Computed values

* zinc-blende GaAs in F-43m, Mg on Ga's site next to interstitial H, charge -1, spin 1/2, about Cs symmetry, nucleus: As with 3 Ga at 2.41 to 2.42 Å, 1 H at 2.55 Å and 1 Mg at 2.55 Å, 2.55 Å from the atom with the most spin: HSE06 (remark: this charge is never the stable one; not fully relaxed; the isotropic part lacks core polarization; in a test radical the isotropic part was over 25% off the all-electron value) principal ⁷⁵As hyperfine value (smallest in size) 137 MHz, principal ⁷⁵As hyperfine value (middle in size) 146 MHz, principal ⁷⁵As hyperfine value (largest in size) 152 MHz